DFT results

Q: What does LDA give for TlLiBr2Cl2 (Cm, monoclinic) ((1+1) SL)?
A: The bulk modulus is 24 GPa.